Simulation summary

LiAgHgSnS₃Te [P1, triclinic] by hybrid DFT (HSE06) → volume per atom 25.9 A^3/atom
YB₄ (yttrium boride) [P4/mbm, tetragonal], Cd_Y center, 1 out of 8 by DFT (PBEsol) → mean density of states in a window of roughly ±0.4 eV centred on EF 0.124 states/eV per atom
Na₄TlI₅ (sodium thallium iodide) [Immm, orthorhombic], Pb_Na center (site 1 of 2), 1 out of 12 by N12-SX → calculated widest DOS gap near the Fermi level EF 2.521 eV, calculated energy separation between the highest filled and lowest empty states 0.739 eV, total magnetization of the cell 1 μB, maximum atom-resolved spin moment 0.303 μB
Na₂Li₂ZrS₄ (sodium lithium zirconium sulfide) [C2/m, monoclinic] by DFT (r2SCAN) (remark: doubtful) → electron effective mass m* 0.71 m₀
VSnS₂Se₂ [Cm, monoclinic], Sb_Se center (next to 1 Sn and 2 V), 1 out of 12 by HSEsol → total magnetization of the cell 9.327 μB, maximum atom-resolved spin moment 1.827 μB
C40 CrSi2 [P6222], Hf substituting for Cr, 1 in 9 by hybrid DFT (HSE06) (remark: doubtful: it includes the strain energy of another functional's geometry) → ΔE_sub 0.58 eV
IrGaO₄ (iridium gallium oxide) [I4₁md, tetragonal] by MACE-MPA-0 (machine-learned potential) → incompressibility 189 GPa
HfSnS₂Te₂ [Imma, orthorhombic], neutral Sn_Te center, 24-atom cell, chemical potentials of the pure elements by DFT (PBEsol) → energy of formation 0.67 eV
chalcopyrite CuTlS₂, neutral V_S center, 32-atom host supercell by DFT (r2SCAN) → largest host-atom relaxation distance 0.567 Å
ordered Cd₀.₂Zn₀.₈O [I4̄, tetragonal], (100) surface plane, 7.3 Å slab by DFT (r2SCAN) → surface energy per unit area 1.53 J m⁻²
Y2ScInN4 [C2/m] by hybrid DFT (HSE06) → calculated widest DOS gap near the Fermi level EF 1.931 eV, calculated energy separation between the highest filled and lowest empty states 1.931 eV
Al₂BP₂As [P3m1, trigonal], (112̄0) surface plane, 7.4 Å slab by PBEsol+D3(BJ) → valence band maximum below the vacuum level 5.25 eV
intermetallic VCr₄Al, slab cut parallel to the (101) plane, roughly 8 Å in thickness, outermost Cr sites occupied by W by MS-B86bl → work function Φ 3.83 eV
SnSSe, 2D sheet by DFT (r2SCAN) → electron affinity 5.30 eV
ZnBi₂O₄ (zinc bismuth oxide) [C2/m, monoclinic], (010) surface plane, 6.8 Å slab by hybrid DFT (HSE06) → average nearest-neighbor distance ⟨dNN⟩ 2.009 Å, distance between the top and bottom atomic planes of the slab 4.982 Å, shortest interatomic distance 1.906 Å
monoclinic GdNbO₄, Cu_Nb center, 12.5% Cu doping by DFT (r2SCAN) → total magnetization of the cell 56 μB, maximum atom-resolved spin moment 6.933 μB